Calculated properties

rhombohedral Ga2In3P2Sb3 [R3m, rhombohedral]; r²SCAN+D4; V/N: 28.6 Å3/atom
orthorhombic Sn3Co2V [Cmmm, orthorhombic]; SevenNet-0 (machine-learned potential); V/N: 18.2 Å3/atom
tetragonal ZnCuSrGe2 [P4/nmm, tetragonal]; MACE-MPA-0 (machine-learned potential); V/N: 20.1 Å3/atom
Li5Sc3 [Cmmm]; HSE06; V/N: 21.4 Å3/atom
Cu4InSn2Bi [Pmm2]; MACE-MPA-0 (machine-learned potential); V/N: 19.9 Å3/atom
orthorhombic VWO4 [Pbcn, orthorhombic]; PBEsol (remark: not the ground state; doubtful); V/N: 10.2 Å3/atom
IrRh2Ni2Al5 [R3m]; PET-OMat-S (machine-learned potential); V/N: 13.1 Å3/atom
hexagonal Ir2Ti3Ge3 [P-62m, hexagonal]; r²SCAN+SOC; V/N: 15.8 Å3/atom